Computed values

compound, symmetry, functional, net spin moment [Bohr magnetons per atom]
scheelite-type lithium gadolinium fluoride, -, vdW-DF-cx, 1.17
EuF2, Fm-3m, optB86b-vdW, 2.33